DFT results

- Sr2PtAl (space group R3m, #160), (11-20) face, d_slab = 4.3 Å: optB88-vdW (remark: doubtful) mean density of states in a window of roughly ±0.2 eV centred on EF 0.616 states/eV per atom
- Zr2TiRuN4 (space group P2_1/m, #11), neutral point defect V_Zr (site 2 of 2), 32 atoms/cell: DFT (r2SCAN) mean density of states in a window of roughly ±0.4 eV centred on EF 0.246 states/eV per atom
- Mg2ZnBN3 (space group P6_3/mmc, #194), point defect Li_Zn, 1/6 substitution: optB88-vdW calculated ε(lowest unoccupied) − ε(highest occupied) 0.000 eV
- TaV2Ni6Zn3 (space group Cmmm): DFT (PBEsol) longitudinal wave velocity of the polycrystalline aggregate 5.678 km/s, transverse elastic wave velocity in the polycrystal 3.000 km/s, θD from the mean sound velocity 437.8 K
- LaY3O6 (space group R3, #146), neutral point defect V_O (site 2 of 2), 30-atom cell, chemical potentials of the pure elements: hybrid DFT (HSE06) (remark: doubtful: it includes the strain energy of another functional's geometry) E_form 6.61 eV
- Ga5AlN3P3 (space group Cm), neutral Ga vacancy (next to 1 N), 36-atom cell, from the pure elements: DFT (PBEsol) E_form 3.06 eV
- CsLiMgS2 (space group I-4m2, #119), (1 0 0) face, d_slab = 4.2 Å: DFT (r2SCAN) E_vac − E_CBM 1.28 eV
- Rh2CuAl (space group P4/mmm, #123), neutral point defect Cu_Rh, 32 atoms/cell: DFT (r2SCAN) average nearest-neighbor outward relaxation at the defect site -0.007 Å, largest atomic shift in the host crystal 0.047 Å
- La2Sc2Bi2P (space group I4/mmm, #139), (1 0 0) face, d_slab = 4.8 Å: DFT (r2SCAN) electron work function 2.94 eV
- Al2GeTe (space group I-42d, #122), (1 1 0) face, d_slab = 14.8 Å: PBEsol+D3 E_vac − E_CBM 4.40 eV
- CdZn4Se2Te3 (space group Cm, #8), neutral point defect V_Se (next to 1 Cd and 3 Zn), 30-atom cell, chemical potentials of the pure elements: hybrid DFT (HSE06) (remark: doubtful: it includes the strain energy of another functional's geometry) E_form 3.19 eV
- Ta3Mo (space group Pmma, #51), (1 0 0) face, d_slab = 6.9 Å: r2SCAN+SOC calculated VBM–CBM gap 0.00 eV